First-principles data

r2SCAN run on (10-2)-oriented Pb₂VO₂(SeO₃)₂Cl surface (space group P2₁, monoclinic) finished: surface energy = 0.22 J/m2